MoSi2 (001)/Ag2O (110) interface
functional: r²SCAN+rVV10
remark: this method failed a lab check: work of separation
interfacial work of separation: 3.44 J/m2